Simulation summary

[r2SCAN+rVV10] (110) surface of germanium with every outermost atom terminated by a single hydrogen atom, etch step (*Ge)(*GeH)Ge(OH)2 + H2O(g) → (*Ge)Ge(OH)3 + *GeH2 (H2O breaking the Ge-Ge chain bond; once the site has reacted with 1 H2O), 1.36 nm² slab model: change Δp in the outward component of the cell's electric dipole moment from the starting surface to the activated complex = 0.07 e Å, Hirshfeld atomic charge q(O) of the reacting atom at the TS = -0.19 e, Hirshfeld atomic charge q(H) of the reacting atom at the TS = 0.04 e, Δμ⊥ per cell (initial surface → adsorbed products, outward positive) = 0.08 e Å
[r2SCAN+rVV10] α-cristobalite SiO2(101) with a single-silanol surface concentration of 4.9 × 10¹⁴ cm⁻², reaction O-H* + ScCp3 → O-Sc(C5H5)2* + CpH (first ligand exchange), lateral cell size 1.63 nm²: Δμz per cell (z outward, surface after the step minus surface before, any gaseous product removed) = 0.29 e Å
[r2SCAN+rVV10] (2×1) Si(100) with one chlorine atom chemisorbed on each atom of the surface dimers, etch step Cl2(g) → Cl (on the site's neighbour Si and the site's own Sn) + Cl (on the site's own Sn), with the surface's Si-Sn (the named bond) parted (the first reaction of Cl2 near the Sn-Si back bond of (*Si)2SnCl2; once the site has reacted with 1 Cl2; Sn in place of the reacting Si atom), 1.18 nm² slab model (remark: includes the strain of a crowded layer): change Δp in the outward component of the cell's electric dipole moment from the starting surface to the activated complex = 0.03 e Å, Hirshfeld atomic charge q(Si) of the reacting atom at the TS = 0.00 e, Hirshfeld atomic charge q(Sn) of the reacting atom at the TS = 0.28 e, Δμ⊥ per cell (initial surface → adsorbed products, outward positive) = -0.23 e Å